AuInTe2 (I-42d) by optB88-vdW (remark: without LO-TO splitting) → highest optical phonon frequency at Γ 156 cm⁻¹
half-Heusler MgPtSb (F-43m), +0.5% biaxial strain in the (110) plane by HSE → average volume per atom 20.7 Å3/atom